{"formula": "MoAlGe", "sg": "P3212", "case": "Ga substituting for Ge, 1 in 9", "xc": "PBE", "mean density of states in a window of roughly ±0.4 eV centred on E_F [states/eV per atom]": 0.467}
{"formula": "BiSbSe2Te", "sg": "R3m, no. 160", "case": "nanosheet, 2L", "xc": "PET-OMat-S+D3(BJ) (machine-learned potential)", "cleavage energy [J/m^2]": 0.4}
{"formula": "AsNbSi", "case": "(100) surface slab, thickness of about 10 Å, with substitution of the outermost As by Ge", "xc": "WC", "mean density of states in a window of roughly ±0.2 eV centred on E_F [states/eV per atom]": 0.536}
{"formula": "nickel monoaluminide", "sg": "R-3m, no. 166", "case": "mercury dopant on an aluminum site, 1 in every 16 substituted", "xc": "PET-OMAD-S (machine-learned potential)", "substitution energy [eV]": 1.4}
{"formula": "perovskite potassium metatantalate", "case": "neutral vacancy on the oxygen sublattice, 40-atom simulation cell, with respect to the elemental phases", "xc": "r2SCAN", "energy of formation [eV]": 6.6}
{"formula": "GaN2Sc (11-20) surface", "sg": "P3m1, no. 156", "case": "5.1 Å thick layer", "xc": "PBE", "E_vac − E_CBM [eV]": 2.9}
{"formula": "AsGa2P (11-20) surface", "sg": "P3m1, no. 156", "case": "7.8 Å thick layer", "xc": "PET-MAD-S 1.6 (machine-learned potential)", "surface formation energy [J/m^2]": 0.7}
{"formula": "MgCdZnTe3", "sg": "P63mc", "case": "(10-10) surface, 3.9 Å film", "xc": "MACE-MPA-0+D3(BJ) (machine-learned potential)", "surface formation energy [J/m^2]": 0.3}
{"formula": "Al2Zn", "sg": "P-3m1, no. 164", "case": "cadmium dopant on an aluminum site (next to 12 Al), 1 in every 16 substituted", "xc": "PBEsol", "substitution energy [eV]": 0.5}
{"formula": "TiZrNTe2", "sg": "R3m", "xc": "LDA", "mean density of states in a window of roughly ±0.2 eV centred on E_F [states/eV per atom]": 0.368}
{"formula": "GaS", "sg": "P-6m2", "case": "sheet, 1 layer", "xc": "HSE06@PBE", "E_vac − E_CBM [eV]": 3.5}
{"formula": "1T-platinum(IV) selenide", "sg": "P-3m1, no. 164", "case": "chlorine dopant on a selenium site, 1 in every 18 substituted", "xc": "rev-vdW-DF2", "remark": "doubtful: it includes the strain energy of another functional's geometry", "substitution energy [eV]": 0.2}